Simulation summary

According to PBEsol on r2SCAN geometries, a single interstitial Ge atom in a-Si3N4 (charge +4, Fermi level at mid-gap, mean over cells' lowest sites) (remark: not checked against measurements; a learned potential made the glass; the guest binds to a flaw of the glass in some cells) has a solution energy with bulk germanium as the reference state of 6.08 eV and an E_sol vs. isolated Ge atom of 1.93 eV.
At the RPBE on r2SCAN geometries level, a copper dopant on a carbon site (Cu_C) in Ti2CN [No. 141] (an ordered alloy) (remark: not checked against measurements) shows a solution energy of Cu relative to bulk Cu and diamond of 3.96 eV.